Computed values

near-interface V_O, amorphous HfO$_{2}$ on 1L WSe$_{2}$, within a-HfO$_{2}$, 5.2 Å beyond interface 1, first shell of 4 Hf
functional: HSE06+D3(BJ)
remark: one site in one model; a metastable level; this method missed its lab check; includes rebonding
vertical +1→0 CTL above the VBM of 1L WSe$_{2}$: 2.15 eV
ionic relaxation energy in charge state 0 after a vertical transition from charge state +1: 0.99 eV
vertical 0→+1 CTL above the VBM of 1L WSe$_{2}$: 0.09 eV
ionic relaxation energy in charge state +1 after a vertical transition from charge state 0: 1.07 eV
1D configuration coordinate offset ΔQ, charge states +1/0: 9.0 amu^½ Å